Calculated properties

compound; system; theory; intrinsic atomic orbital charge on Ba [e]; intrinsic atomic orbital charge on the ethylenediaminetetraacetate ligand [e]; mean intrinsic atomic orbital charge per water ligand [e]; intrinsic atomic orbital charge on the most positive H [e]
[Ba(C10H12N2O8)(H2O)2]²⁻ in aqueous solution; "roughly dodecahedral, singlet, ligand bound by 2 amine N and 4 carboxyl O; ligand, in any protonation state: ethylenediaminetetraacetate"; ωB97M-V/SMD//B3LYP-D4 with no outer waters; 1.81; -3.79; -0.01; 0.421